Simulation summary

Q: What does transition-state theory on optB88-vdW//r²SCAN+rVV10 give for dicarbonyl(methylcyclopentadienyl)(nitrosyl)molybdenum adsorbed on a full inhibitor layer of (dimethylamino)trimethylsilane (bound by SiMe3(NMe2) + H* → SiC3H9* + C2H7N; 2.8 per nm²) on amorphous SiO$_{2}$ surface with an OH density of 4.1 nm⁻² (1.45 nm² supercell) (remark: not checked against measurements; one patch of a glass that a learned potential made; the slab has a lower form; with estimated vibrations)?
A: The log10 of the molecular desorption rate constant in s⁻¹ at 150 °C is 10.1, the log10 of the molecular desorption rate constant in s⁻¹ at 250 °C is 11.6 and the log10 of the molecular desorption rate constant in s⁻¹ at 350 °C is 12.6.